Computed values

When the surface reaction CH$_{2}$CNCH_ads → CHCNCH_ads + H_ads on IrAl(110), Al/Ir termination is calculated with rev-vdW-DF2 (remark: not checked against measurements), the reaction energy relative to isolated adsorbed species, without coadsorbate interactions is -0.08 eV.
We ran rev-vdW-DF2 on RhH(PF$_{3}$)$_{2}$* dissociation to Rh(PF$_{3}$)$_{2}$* + H* at the (111) surface of rhodium (remark: this method puts whole depositions too far uphill; a bond is so stretched that an adsorbate may be little more than its pieces; a ligand is bound by another atom than usual) and found that its reaction energy relative to isolated adsorbed species, without coadsorbate interactions is 0.05 eV.
When the reaction WO2(CH3)Cl* → WO2Cl* + CH3* on W(110) is calculated with r²SCAN+rVV10//rev-vdW-DF2 (remark: this method puts whole depositions too far uphill), the reaction energy relative to isolated adsorbed species, without coadsorbate interactions is -0.63 eV.
When the reaction N-H* + Ru(tmm)(CO)3 → N-Ru(CO)3(tmm·H)* (Ru(tmm)(CO)3 = tricarbonyl(trimethylenemethane)ruthenium) at a full inhibitor layer of acetic acid (bound by AcOH + NH2* → C2H3O2* + NH3; 4.3 per nm²), less one molecule per cell, on a-Si$_{3}$N$_{4}$ surface bearing 4.3 NH$_{2}$ groups and 4.3 NH groups per nm² (simulation cell cross-section 1.16 nm²) is calculated with rev-vdW-DF2//r²SCAN+rVV10 (remark: not checked against measurements; its edge-sharing tetrahedra may be unusually reactive; one patch of a glass that a learned potential made; the slab has a lower form), the energy of the adsorbed products relative to the separated reactants is 0.64 eV.
When the reaction SiH$_{4}$* + F* → SiH$_{3}$* + HF* on Mo(110) precovered with 10.7 F per nm² (cell cross-section 1.12 nm^2) is calculated with rev-vdW-DF2 (remark: not checked against measurements; the layer rearranges into a higher form than its reference, and a lower one may exist; an adsorbed state may be short-lived; it may split as it lands; the layer has a lower arrangement that the search missed), the reaction energy relative to isolated adsorbed species, without coadsorbate interactions is 0.14 eV.
We ran RPBE//rev-vdW-DF2 on the surface reaction CH3CNHC_ads → CH3CNC_ads + H_ads on single-crystal Ru(0001) (remark: not checked against measurements) and found that its reaction energy relative to isolated adsorbed species, without coadsorbate interactions is -0.11 eV.
We ran rev-vdW-DF2//r²SCAN+rVV10 on the reaction MoCl5 → MoCl4* + Cl* at a full inhibitor layer of aniline (bound by aniline + OH* → C6H6N* + H2O; 4.2 per nm²), less one molecule per cell, on amorphous HfO$_{2}$ with 6.7 OH/nm² (simulation cell cross-section 1.19 nm²) (remark: not checked against measurements; in the adsorbed product the ligand only bridges to the surface; one patch of a glass that a learned potential made) and found that its energy of the adsorbed products relative to the separated reactants is -0.87 eV.
When the reaction Ti-O + H2 → Ti-H + H-O of one molecule with one Ti-O bond in TiO$_{2}$ in the amorphous state (typical-bond average, N = 3) is calculated with r²SCAN on r²SCAN+rVV10 geometries (remark: the same calculation in r2SCAN+rVV10 missed its lab check on reaction energies; a learned potential made the glass; the search is unsure in glasses with a metal; reducing the cations instead may be far more favourable; at some sites the attacked bond doesn't fully break; at some sites it includes a lasting rearrangement of the glass), the E(product) − E(empty glass) − E(free molecule) is 1.68 eV.
We ran r²SCAN+rVV10//rev-vdW-DF2 on the reaction Ir(Me-amd)(CO)2* → Ir(CH3NC(CH3)NCH2)(CO)2* + H* on Ir(111) (Me-amd: N,N'-dimethylacetamidinate) (remark: this method puts whole depositions too far uphill) and found that its reaction energy relative to isolated adsorbed species, without coadsorbate interactions is -0.49 eV.
When Rh(CH$_{2}$CHCH$_{2}$)(CO)$_{2}$* dissociation into Rh(CO)$_{2}$* and CH$_{2}$CHCH$_{2}$* on the Al/Rh-terminated RhAl(110) surface is calculated with optB88-vdW//rev-vdW-DF2 (remark: this method puts whole depositions too far uphill), the reaction energy relative to isolated adsorbed species, without coadsorbate interactions is -0.26 eV.
When SiBr$_{2}$I$_{2}$_ads → SiBrI$_{2}$_ads + Br_ads on silicon-terminated tetragonal WSi$_{2}$(112) is calculated with r²SCAN+rVV10//rev-vdW-DF2 (remark: not checked against measurements; an adsorbate has partly split; a pose with a barely broken bond is lower), the reaction energy relative to isolated adsorbed species, without coadsorbate interactions is -1.46 eV.
We ran optB88-vdW//rev-vdW-DF2 on Mo(HI)(NH)I$_{3}$* dissociation to Mo(NH)I$_{3}$* + HI* on β-Mo$_{2}$N(001) (Mo/N termination) (remark: this method puts whole depositions too far uphill; the program warned about an electronic state) and found that its reaction energy relative to isolated adsorbed species, without coadsorbate interactions is -0.40 eV.